Calculated properties

GaS monolayer on a polar CuBiP$_{2}$S$_{6}$ monolayer, √3×√3-on-1×1 stacking rotated by 30°, strain put on the polar layer, its polarization switched from pointing away from GaS to pointing toward it by HSE06-D3(BJ) on r2SCAN+rVV10 geometries (remark: not checked against measurements; probably too large, from the D3 term) -> area-normalised change in total energy -2.42 meV/Å^2